LAK gives tetragonal HgZn2Sn3P6 in P-4m2, tetragonal a calculated band-gap energy of 0.68 eV. GW (G₀W₀@PBE) predicts that rhombohedral InGa3P4 in R3m, rhombohedral (+3% biaxial strain in the (0001) plane) has a calculated band-gap energy of 1.39 eV.